Calculated properties

PBE0 run on PtS4Sn [P2/c] (remark: doubtful: it includes the strain energy of another functional's geometry) finished: ΔE relative to the Imma configuration = -18.59 meV per atom